Compound & Space group & System & Method & Mean electron effective mass [electron masses] \\
\hline
Tl2O & No. 166 & nanosheet, 1-layer slab & r2SCAN+rVV10 & 0.13 \\
GaIn3Se3S & No. 8 & nanosheet, 1-layer slab & r2SCAN+D3(BJ) & 0.23 \\